Computed values

Calculations on SiC (Pnnm, #58) with PET-OMat-S (machine-learned potential) yield a formation energy of 0.08 eV/atom. As measured, SiC (cubic, beta, F-43m) has a formation enthalpy of -65.3 kJ/mol, or -0.338 eV/atom (298.15 K).
With vdW-DF3-opt2, we obtain for Ta$_4$Nb$_3$V (P4/mmm, #123) a formation energy of 0.01 eV/atom.
With r2SCAN-L, we obtain for orthorhombic MoB a density of states within about 0.2 eV of the Fermi level of 0.455 states/eV per atom and a mean Fermi velocity of 5.705 10⁵ m/s.
Calculations on AuBPAs (Pmm2, #25) with MS-PBEl yield a density of states within about 0.2 eV of the Fermi level of 0.192 states/eV per atom and a mean Fermi velocity of 7.497 10⁵ m/s.
With DFT-PBEsol, we obtain for monoclinic NiWO$_4$ (+1.5% biaxial strain in the (010) plane, other dimensions held) (remark: not the ground state) a net magnetic moment of 0.33 μB/atom.
Calculations on WMoSi$_2$C$_4$ (P3m1, #156) with DFT (r2SCAN) yield a formation energy of 0.12 eV/atom.
Calculations on Zr4NiCo (I422) with WC yield a density of states within about 0.4 eV of the Fermi level of 1.220 states/eV per atom.
With PET-OMAD-S (machine-learned potential), we obtain for Nb2WMo9 (Immm) a bulk modulus of 245 GPa.
With SCAN+rVV10, we obtain for Pt$_5$Rh (P$\bar{6}$2m, #189) (remark: doubtful) a density of states within about 0.2 eV of the Fermi level of 1.644 states/eV per atom.
Calculations on Sc$_6$In$_3$PN$_2$ (C2/m, #12) with DFT (r2SCAN) yield a density of states within about 0.4 eV of the Fermi level of 0.405 states/eV per atom, a highest zone-centre vibration of the computed cell of 448.5 cm⁻¹ and an energy of mixing from Sc2InN and Sc2InP in the R-3m structure of 31.55 meV/atom.
With SOGGA, we obtain for Li$_3$Tl (Fm$\bar{3}$m, #225) (at 4.5 GPa) a lowest optical phonon at the zone centre (negative if imaginary) of 233.9 cm⁻¹.
Calculations on chalcopyrite-type ZnSnSb$_2$ (-0.75% biaxial strain in the (110) plane) with DFT (r2SCAN) yield a lowest optical phonon at the zone centre (negative if imaginary) of 47.84 cm⁻¹.
Calculations on KLi$_2$F$_3$ (Immm, #71) with r2SCAN+SOC yield a volume of 11.4 Å³/atom.
With r2SCAN+D3(BJ)-ATM, we obtain for In4N2PSb (P3m1) (-2% biaxial strain in the (0001) plane) a mean in-plane stress, positive in tension of -2.448 GPa.
With DFT (LDA), we obtain for SiS (Cmc2$_1$, #36) (+3% biaxial strain in the (010) plane) a density of states within about 0.2 eV of the Fermi level of 0.055 states/eV per atom.
With r2SCAN+rVV10, we obtain for Ta2V3Cu (R-3m) a volume of 14.4 Å³/atom.
Calculations on Au3Ag (Pmm2) (at 1.5 GPa) with hybrid DFT (HSE06) yield a density of states within about 0.2 eV of the Fermi level of 0.264 states/eV per atom and a mean Fermi velocity of 13.30 10⁵ m/s.
With DFT-PBEsol, we obtain for NbGa3 (I4/mmm) (-0.8% uniaxial strain along [001]) a phonon-limited resistivity at 300 K of 23.9 μΩ cm.
Calculations on RbNaZnO$_2$ (C2/c, #15) (on the lattice of KNaZnO2) with PBEsol+D3(BJ) yield a calculated smallest direct gap of 2.184 eV.
Calculations on NaCuHgHfSSe$_3$ (P1, #1) with SevenNet-0 (machine-learned potential) yield a bulk modulus of 37 GPa.
With rVV10, we obtain for TiZr2S3Se3 (P3m1) a volume of 23.5 Å³/atom.
With hybrid DFT (HSE06), we obtain for Li$_3$Ti$_3$Ir$_3$SnSi$_2$ (Imm2, #44) (+2.25% biaxial strain in the (100) plane) a longest distance from Si to its first shell of neighbours of 2.677 Å and a strain normal to the (100) plane of -1.351 %.
Calculations on LuInAl$_2$O$_6$ (P$\bar{3}$m1, #164) with DFT (r2SCAN) yield a mean electron effective mass of 0.41 m_e.
With N12, we obtain for VGeBi (I4mm) a lowest optical phonon at the zone centre (negative if imaginary) of 79.52 cm⁻¹.
Calculations on BaLaCu$_4$ (P6/mmm, #191) with DFT-PBEsol yield a bulk modulus of 56 GPa.
With r2SCAN+rVV10, we obtain for GeSc2STe3 (R3m) (+0.5% biaxial strain in the (0001) plane) a lattice constant a of 3.954 Å, a lattice constant c of 40.86 Å, a density of 5.200 g/cm³, a mean distance to the nearest neighbour of 2.765 Å, a shortest distance from Sc to its first shell of neighbours of 2.727 Å and a longest distance from Sc to its first shell of neighbours of 2.851 Å.
Calculations on TiSn$_2$S$_5$Se (P3m1, #156) with optB88-vdW (remark: doubtful: the gap is so narrow that the bands may be crossed or inverted) yield a calculated smallest direct gap of 0.266 eV.
With DD-r2SCANH, we obtain for Li$_2$InGaSe$_4$ (I$\bar{4}$, #82) (+3% uniaxial strain along [001]) a calculated smallest direct gap of 3.400 eV.
Calculations on K$_2$LiSb (F$\bar{4}$3m, #216) with DFT-PBEsol (remark: doubtful: the cell is unstable against strain in DFT) yield an elastic constant C11 of 30.46 GPa, an elastic constant C12 of 13.28 GPa, an elastic constant C44 of -5.46 GPa, a shear modulus (Hill average) of 4.91 GPa, a Young's modulus (Hill average) of 13.62 GPa and a Poisson's ratio (Hill average) of 0.386.
With HSE06+BSE, we obtain for CaO$_2$ (Cmcm, #63) a binding energy of the lowest direct exciton of 2.756 eV.
With BEEF-vdW, we obtain for alpha-GeS (+1.5% shear strain between [010] and [100]) an energy relative to the unstrained cell of 0.199 meV/atom and a shear stress of 0.188 GPa.
Calculations on spinel ZnGa$_2$O$_4$ (Fd$\bar{3}$m, #227) with hybrid DFT (HSE06) yield a calculated band gap of 4.38 eV.